DFT results

With ωB97M-V/SMD//B3LYP-D4 with 12 explicit outer waters, we obtain for the aqueous equilibrium [Au(C3H3O4)(OH)]⁻ ⇌ [Au(C3H2O4)(OH)]²⁻ + H⁺ (ligand, in any protonation state: malonate) (remark: this method missed its lab check; the method's mean absolute error on like measurements is 1.6 log units) a pKa value at 25 °C of 2.7 and a standard reaction free energy ΔG° at 25 °C of 15.7 kJ mol⁻¹. Calculations on the aqueous equilibrium [Pt(C3H4N2)(H2O)3]²⁺ ⇌ [Pt(C3H4N2)(OH)(H2O)2]⁺ + H⁺ (ligand, in any protonation state: pyrazole) with ωB97M-V/C-PCM//B3LYP-D4 with no outer waters and a literature proton hydration energy (remark: the same calculation in ωB97M-V/SMD missed its lab check) yield a pKa value at 25 °C of -7.0.